Simulation summary

(101) surface of α-cristobalite SiO2 with 4.9 Q³ silanols per nm², reaction O-Zr(NEtMe)3* + NH2 → O-Zr(NEtMe)2(NMeCHMe)* + NH3 (hydrogen abstraction by a radical; following O-H* + Zr(NEtMe)4 → O-Zr(NEtMe)3* + HNEtMe; the grafted Zr is bonded to one O and one OH of the surface), slab area 1.63 nm² per cell by HSE06-D3(BJ)//r2SCAN+rVV10 (remark: not checked against measurements; depends by tenths of an eV on whether the radical is hydrogen-bonded; depends on whether the radical takes a hydrogen bond; the saddle may be that of another motion) => E_act (adsorbed reactants → TS) 0.01 eV, E(TS) − E(separated reactants) -0.10 eV, Ea,rev (from adsorbed products) 0.90 eV, effective barrier with desorption included (largest climb from any state to a later one along the reaction path) 0.20 eV
Si(110) with a single fluorine atom chemisorbed on each first-layer silicon atom, etch step Cl2(g) → Cl (on a further Si and its neighbour Si) + Cl (on the site's own Si), with the surface's Si-Si parted (the first reaction of Cl2 near the Si-Si chain bond of (*Si)(*SiF)2SiF), supercell cross-section 1.25 nm² by r2SCAN+rVV10 (remark: this method missed its lab check on barriers; a higher saddle may lie on the way; another bond may react more easily) => E_act (adsorbed reactants → TS) 0.68 eV, ΔE‡ measured from the separated reactants 0.41 eV, reverse barrier height 1.58 eV, overall energy barrier (largest rise from any state to a later one) 0.68 eV
amorphous HfO2 with a surface OH density of 6.7 nm⁻², reaction O-AlMeCl* + H2O → O-AlCl(OH)* + CH4 (co-reactant's ligand exchange; following O-H* + AlMe2Cl → O-AlMeCl* + CH4; the grafted Al is bonded to one O and one OH of the surface), slab area 1.19 nm² per cell by rev-vdW-DF2//r2SCAN+rVV10 (remark: r2SCAN+rVV10 missed its lab check on barriers; one patch of a glass that a learned potential made; the barrier may be largely the molecule's release from another site) => E_act (adsorbed reactants → TS) 0.95 eV, E(TS) − E(separated reactants) 0.24 eV, Ea,rev (from adsorbed products) 2.19 eV
Ge(111) terminated with one H per outermost Ge atom, etch step Cl(g) → Cl (on its neighbour Ge), with the surface's Ge-Ge parted (the first reaction of Cl• near the Ge-Ge back bond of (*Ge)GeCl3; once the site has reacted with 2 HCl), 1.25 nm^2 surface supercell by r2SCAN+rVV10 (remark: this method missed its lab check on barriers; another bond may react more easily; no saddle was found; semilocal DFT tends to lower or remove radicals' barriers) => barrier height measured from the initial state of the reaction path 0.00 eV
bare amorphous Al2O3, etch step *AlBr + HBr(g) → *AlBr-Br + H (on 1 Br) (HBr splitting its H-Br bond; once the site has reacted with 1 HBr), at a site with one Al that starts bonded to O at 1.71, O at 1.79, O at 1.82 and Br at 2.27 Å, 1.11 nm² cell by RPBE//r2SCAN+rVV10 (remark: not checked against measurements; a lower path may exist; one patch of a glass that a learned potential made) => E_act (adsorbed reactants → TS) 0.81 eV, ΔE‡ measured from the separated reactants 0.64 eV
pristine MgO(100), etch step CF4(g) → CF3 (on 1 Mg and 1 O) + F (on 1 Mg), with the surface's Mg-O parted (CF4 breaking its C-F bond), supercell cross-section 1.41 nm² by HSE06-D3(BJ)//r2SCAN+rVV10 (remark: not checked against measurements; a lower path may exist) => E_act (adsorbed reactants → TS) 2.58 eV, ΔE‡ measured from the separated reactants 2.34 eV, reverse barrier height 2.86 eV, overall energy barrier (largest rise from any state to a later one) 2.58 eV
(10-14) NiCl2 surface, ligand transfer Cl* + CH3COOH → CH3COO* + HCl, which hands CH3COO to a top Ni atom (originally bonded to 5 Cl), 1.44 nm^2 surface supercell by RPBE//r2SCAN+rVV10 (remark: r2SCAN+rVV10 missed its lab check on barriers) => E(TS) − E(adsorbed state) 1.36 eV, energy of the TS referenced to the separated reactants 1.02 eV, Ea,rev (from the adsorbed products) 0.02 eV, overall activation energy with desorption included, taken as the largest climb from any state to a later one 1.36 eV
clean InP(110) surface, etch step SF4(g) → 2 F (each on 1 In) + SF2 (on 1 P) (SF4 breaking its S-F bond), 1.47 nm^2 surface supercell by rev-vdW-DF2//r2SCAN+rVV10 (remark: not checked against measurements; the saddle may be that of another motion) => barrier height measured from the initial state of the reaction path 0.07 eV, energy of the TS referenced to the separated reactants -0.68 eV, activation energy of the reverse reaction 0.90 eV
otherwise H-covered diamond(110), reaction B(CH3)3(g) → B(CH3)2* + CH3* (dissociative adsorption) at two bonded surface atoms (bare C and bare C), 1.07 nm² cell by HSE06-D3(BJ)//r2SCAN+rVV10 (remark: r2SCAN+rVV10 missed its lab check on barriers; a higher saddle may lie on the way) => barrier height referenced to the adsorbed state 1.24 eV, apparent barrier referenced to separated reactants 0.80 eV, activation energy of the reverse reaction 1.70 eV, overall energy barrier (largest rise from any state to a later one) 1.24 eV
Cl/NH-terminated β-Si3N4(0001) (6.0 Cl/nm², 6.0 NH/nm²), etch step (*N)SiCl3 + HCl(g) → *NH + SiCl4(g) (HCl breaking the last Si-N back bond; once the site has reacted with 2 HCl), supercell cross-section 1.50 nm² by rev-vdW-DF2//r2SCAN+rVV10 (remark: r2SCAN+rVV10 missed its lab check on barriers; includes the strain of a crowded layer) => E_act (adsorbed reactants → TS) 1.20 eV, ΔE‡ measured from the separated reactants 1.04 eV, reverse barrier height measured from the adsorbed product state 2.44 eV, effective barrier (largest energy rise from an earlier to a later state along the pathway, including desorption) 1.20 eV
amorphous phase of Hf2Si2O5N2, reaction Si-N + H2 → Si-H + H-N of one molecule with one Si-N bond, at one 1.68 Å bond picked for a low transition state, with the attacked Si bonded to 2 O and 2 N, and the leaving N to 2 Si and 1 Hf at angles of 121° and 128° to the bond by r2SCAN on r2SCAN+rVV10 geometries (remark: barely checked against measurements; a learned potential made the glass; other bonds change too; probably about 0.2 eV too low, to judge by coupled cluster on molecules; the search is unsure in glasses with a metal; includes the molecule's move from another atom, where it may react more easily; the attacked bond doesn't fully break) => activation barrier ΔE‡ referenced to the molecule's most stable precursor state at the bond 1.18 eV
H-covered diamond(110), reaction Cl(g) + H* → HCl(g) (abstraction by a radical) at a surface C atom, 1.07 nm² cell by rev-vdW-DF2//r2SCAN+rVV10 (remark: r2SCAN+rVV10 missed its lab check on barriers; no saddle was found; the surface has already gained unpaired spins) => barrier height referenced to the adsorbed state 1.02 eV
Si0.5Ge0.5(100), with OH on each dimer's Si and H on its Ge, on alternate sides of the row, etch step (*Ge)2(*GeH)Si(OH) + HF(g) → (*Ge)(*GeH)SiF(OH) + *GeH (HF breaking the Si-Ge back bond), at the Si that starts bonded to O at 1.66, Ge at 2.38, Ge at 2.39 and Ge at 2.46 Å, whose 2.38 Å bond breaks, 1.22 nm² cell by r2SCAN+rVV10 (remark: this method missed its lab check on barriers; one random arrangement of the alloy) => E_act (adsorbed reactants → TS) 1.73 eV, ΔE‡ measured from the separated reactants 1.03 eV, reverse barrier height 1.76 eV
Al(111) clean surface, reaction OH* → O* + H* (ligand's decomposition on a metal; following H2O → OH* + H), periodic surface cell, 1.10 nm² by RPBE//r2SCAN+rVV10 (remark: not checked against measurements) => activation barrier 0.91 eV, activation energy of the reverse reaction 1.28 eV
amorphous Zn2SiO4, reaction Si-O + NH3 → Si-NH2 + H-O of one molecule with one Si-O bond, at one 1.63 Å bond picked for a low transition state, with the attacked Si bonded to 4 O, and the leaving O to 1 Si and 2 Zn at angles of 112° and 141° to the bond by r2SCAN+rVV10 (remark: barely checked against measurements; a learned potential made the glass; other bonds change too; probably about 0.2 eV too low, to judge by coupled cluster on molecules; the search is unsure in glasses with a metal; includes the molecule's move from another atom, where it may react more easily; the attacked bond doesn't fully break) => activation barrier ΔE‡ referenced to the molecule's most stable precursor state at the bond 1.46 eV
hydroxylated wurtzite ZnO(0001) surface with a bridging OH density of 5.6 nm⁻², reaction O-ZnEt* + H2O2 → O-Zn(OEt)* + H2O (oxidant's insertion; following O-H* + ZnEt2 → O-ZnEt* + C2H6; the grafted Zn is bonded to one O and one OH of the surface), periodic surface cell, 1.08 nm² by HSE06-D3(BJ)//r2SCAN+rVV10 (remark: not checked against measurements; a higher saddle may lie on the way; other bonds change too; the polar slab has an unscreened field; the saddle covers only a later part of the step) => forward barrier from the beginning of the reaction path 3.84 eV, apparent barrier referenced to separated reactants -1.63 eV
(100) HfF4 surface, ligand transfer F* + AlCl2(CH3) → Cl* + AlFCl(CH3), which hands Cl to a top Hf atom (originally bonded to 6 F), 1.52 nm^2 surface supercell by r2SCAN+rVV10 (remark: this method missed its lab check on barriers) => barrier height measured from the initial state of the reaction path 0.09 eV, energy of the TS referenced to the separated reactants -1.48 eV, Ea,rev (from the adsorbed products) 0.57 eV, overall activation energy with desorption included, taken as the largest climb from any state to a later one 2.05 eV
(0001) LaF3 surface, ligand transfer F* + BCl3 → Cl* + BFCl2, which hands Cl to a top La atom (originally bonded to 9 F; already with 1 Cl in place of as many F), 1.33 nm^2 surface supercell by rev-vdW-DF2//r2SCAN+rVV10 (remark: r2SCAN+rVV10 missed its lab check on barriers; a lower path may exist; other bonds change too) => E(TS) − E(adsorbed state) 0.56 eV, energy of the TS referenced to the separated reactants -0.47 eV, Ea,rev (from the adsorbed products) 0.46 eV
clean (110) face of InAs, reaction Ga(C2H5)3(g) → Ga(C2H5)2* + C2H5* (dissociative adsorption; Ga(C2H5)2 goes to the As atom and C2H5 to the In atom) at two bonded surface atoms (bare In and bare As), periodic surface cell, 1.57 nm² by RPBE//r2SCAN+rVV10 (remark: r2SCAN+rVV10 missed its lab check on barriers; a higher saddle may lie on the way; a lower path may exist) => barrier height referenced to the adsorbed state 0.50 eV, apparent barrier referenced to separated reactants 0.66 eV, activation energy of the reverse reaction 0.54 eV, overall energy barrier (largest rise from any state to a later one) 0.66 eV
bare (010) surface of β-Ga2O3, etch step *OH + *OH → *O + H2O(g) (H2O forming from OH and a neighbouring OH; once the site has reacted with 2 HF), supercell cross-section 1.37 nm² by RPBE//r2SCAN+rVV10 (remark: not checked against measurements; a higher saddle may lie on the way; the initial surface may have a lower form; the saddle covers only a later part of the step; the surface is metastable, as it has a lower form) => energy barrier 1.65 eV
amorphous phase of LaAlO3, reaction La-O + H2 → La-H + H-O of one molecule with one La-O bond, single typical site, bond length 2.5 Å, first shell of target La: 8 O, of leaving O: 1 Al and 3 La, angles to the bond at O: 92°, 98°, 104° by r2SCAN on r2SCAN+rVV10 geometries (remark: barely checked against measurements; a learned potential made the glass; other bonds change too; probably about 0.2 eV too low, to judge by coupled cluster on molecules; the search is unsure in glasses with a metal; includes the molecule's move from another atom, where it may react more easily; leaves out any barrier to the bond's final parting) => activation barrier ΔE‡ referenced to the molecule's most stable precursor state at the bond 0.80 eV
clean (001) surface of silicon with 2×1 periodicity, reaction Sb (second layer) + Si (top layer) → Sb (top layer) + Si (second layer) (direct exchange between the top two layers; the two bonded atoms swap places directly, with no adatom or vacancy to help), periodic surface cell, 2.36 nm² by HSE06-D3(BJ)//r2SCAN+rVV10 (remark: not checked against measurements; a bare dimer is flat rather than buckled in some state; its electronic state is in doubt) => energy barrier from a local minimum to a saddle point, largest along the path 1.02 eV, reverse reaction barrier, largest minimum-to-saddle-point rise 2.17 eV
otherwise clean AlAs(110) surface, reaction Ga(CH3)2* → GaCH3* + CH3* (decomposition of an adsorbed fragment; the group's CH3 moves to a surface Al atom that is three or more bonds from its site, and its Ga atom bonds to a surface As atom that is two bonds from its site) at two bonded surface atoms (Al-CH3 and As-Ga(CH3)2), periodic surface cell, 1.36 nm² by ωB97M-V//r2SCAN+rVV10 (remark: r2SCAN+rVV10 missed its lab check on barriers) => activation barrier 0.90 eV, activation energy of the reverse reaction 0.22 eV
Ti(0001) + 7.6 F nm⁻² (terrace), etch step *TiF2 + *F → TiF3(g) (the Ti is an adatom, and takes F from the terrace), 1.19 nm^2 surface supercell by rev-vdW-DF2//r2SCAN+rVV10 (remark: not checked against measurements; a higher saddle may lie on the way; its electronic state is in doubt; r2SCAN+rVV10's magnetism here may be an artefact) => activation barrier 0.84 eV, Ea,rev (from the adsorbed products) 0.22 eV